DFT results

diamond (C), substitutional platinum (PtC), charge +2, no free-carrier scattering, 1e20 defects/cm³ | r2SCAN + T-matrix and Boltzmann transport (remark: this method missed its lab check on dopants that give free carriers) | mean phonon-defect scattering rate from the mass change alone (4 THz) 33 ns⁻¹ | mean phonon-defect scattering rate from the mass change alone (6 THz) 1600 ns⁻¹ | mean phonon-defect scattering rate from the mass change alone (8 THz) 210 ns⁻¹ | mean phonon-defect scattering rate from the mass change alone (12 THz) 73 ns⁻¹ | mean phonon-defect scattering rate from the mass change alone (16 THz) 53 ns⁻¹ | mean phonon-defect scattering rate from the mass change alone (24 THz) 76 ns⁻¹
4H-SiC in P63mc, Al on C's site, 4H polytype, hexagonal (h) C site, charge -1, no free-carrier scattering, 1e20 defects/cm³ | HSE06 (partly with r2SCAN force constants) + T-matrix and Boltzmann transport (remark: the same calculation in r2SCAN missed its lab check on dopants that give free carriers; from a small supercell, whose images affect the defect strongly) | mean phonon-defect scattering rate from the mass change alone (2 THz) 0.021 ns⁻¹ | mean phonon-defect scattering rate from the mass change alone (3 THz) 0.11 ns⁻¹ | mean phonon-defect scattering rate from the mass change alone (4 THz) 0.38 ns⁻¹ | mean phonon-defect scattering rate from the mass change alone (6 THz) 2.5 ns⁻¹ | mean phonon-defect scattering rate from the mass change alone (8 THz) 16 ns⁻¹ | mean phonon-defect scattering rate from the mass change alone (12 THz) 11 ns⁻¹
beta-Ga2O3 in C2/m, no. 12, gold atom occupying a gallium lattice site (AuGa), octahedral Ga site, charge +2, no free-carrier scattering, 1e20 defects/cm³ | PBEsol (partly with r2SCAN force constants) + T-matrix and Boltzmann transport (remark: the same calculation in r2SCAN missed its lab check on dopants that give free carriers) | mean phonon-defect scattering rate from the mass change alone (1.5 THz) 2.8 ns⁻¹ | mean phonon-defect scattering rate from the mass change alone (2 THz) 18 ns⁻¹ | mean phonon-defect scattering rate from the mass change alone (3 THz) 83 ns⁻¹ | mean phonon-defect scattering rate from the mass change alone (4 THz) 48 ns⁻¹ | mean phonon-defect scattering rate from the mass change alone (6 THz) 23 ns⁻¹
α-Al2O3 in R-3c, N on O's site, charge +5, N relaxed off the site, like an interstitial beside a vacancy, no free-carrier scattering, 1e20 defects/cm³ | r2SCAN + T-matrix and Boltzmann transport (remark: this method missed its lab check on dopants that give free carriers) | mean phonon-defect scattering rate from the mass change alone (2 THz) 0.00037 ns⁻¹ | mean phonon-defect scattering rate from the mass change alone (3 THz) 0.0018 ns⁻¹ | mean phonon-defect scattering rate from the mass change alone (4 THz) 0.0058 ns⁻¹ | mean phonon-defect scattering rate from the mass change alone (6 THz) 0.030 ns⁻¹ | mean phonon-defect scattering rate from the mass change alone (8 THz) 0.075 ns⁻¹ | mean phonon-defect scattering rate from the mass change alone (12 THz) 2.1 ns⁻¹
zinc-blende InP in F-43m, Se on P's site, charge +1, no free-carrier scattering, 1e20 defects/cm³ | HSE06 (partly with r2SCAN force constants) + T-matrix and Boltzmann transport (remark: the same calculation in r2SCAN missed its lab check on dopants that give free carriers) | mean phonon-defect scattering rate from the mass change alone (0.5 THz) 0.0081 ns⁻¹ | mean phonon-defect scattering rate from the mass change alone (1 THz) 0.18 ns⁻¹ | mean phonon-defect scattering rate from the mass change alone (1.5 THz) 1.9 ns⁻¹ | mean phonon-defect scattering rate from the mass change alone (2 THz) 7.3 ns⁻¹ | mean phonon-defect scattering rate from the mass change alone (3 THz) 3.1 ns⁻¹
MgO, carbon atom occupying an oxygen lattice site (CO), charge +4, C relaxed off the site, like an interstitial beside a vacancy, no free-carrier scattering, 1e20 defects/cm³ | HSE06 (partly with r2SCAN force constants) + T-matrix and Boltzmann transport (remark: the same calculation in r2SCAN missed its lab check on dopants that give free carriers) | mean phonon-defect scattering rate from the mass change alone (2 THz) 0.0022 ns⁻¹ | mean phonon-defect scattering rate from the mass change alone (3 THz) 0.011 ns⁻¹ | mean phonon-defect scattering rate from the mass change alone (4 THz) 0.031 ns⁻¹ | mean phonon-defect scattering rate from the mass change alone (6 THz) 0.12 ns⁻¹ | mean phonon-defect scattering rate from the mass change alone (8 THz) 0.18 ns⁻¹ | mean phonon-defect scattering rate from the mass change alone (12 THz) 8.1 ns⁻¹
AlN, sodium atom occupying an aluminum lattice site (NaAl), charge -2, no free-carrier scattering, 1e20 defects/cm³ | HSE06 (partly with r2SCAN force constants) + T-matrix and Boltzmann transport (remark: the same calculation in r2SCAN missed its lab check on dopants that give free carriers) | mean phonon-defect scattering rate from the mass change alone (2 THz) 0.0025 ns⁻¹ | mean phonon-defect scattering rate from the mass change alone (3 THz) 0.013 ns⁻¹ | mean phonon-defect scattering rate from the mass change alone (4 THz) 0.043 ns⁻¹ | mean phonon-defect scattering rate from the mass change alone (6 THz) 0.28 ns⁻¹ | mean phonon-defect scattering rate from the mass change alone (8 THz) 2.0 ns⁻¹ | mean phonon-defect scattering rate from the mass change alone (12 THz) 4.2 ns⁻¹
ZnInGaO4 in R3m, no. 160, aluminum atom occupying a gallium lattice site (AlGa), ordered model, neutral, 1e20 defects/cm³ | PBEsol (partly with r2SCAN force constants) + T-matrix and Boltzmann transport (remark: the same calculation in r2SCAN missed its lab check; the real, disordered material conducts heat much less well) | mean phonon-defect scattering rate from the mass change alone (0.5 THz) 0.0023 ns⁻¹ | mean phonon-defect scattering rate from the mass change alone (1 THz) 0.034 ns⁻¹ | mean phonon-defect scattering rate from the mass change alone (1.5 THz) 0.17 ns⁻¹ | mean phonon-defect scattering rate from the mass change alone (2 THz) 0.48 ns⁻¹ | mean phonon-defect scattering rate from the mass change alone (3 THz) 1.1 ns⁻¹ | mean phonon-defect scattering rate from the mass change alone (4 THz) 4.2 ns⁻¹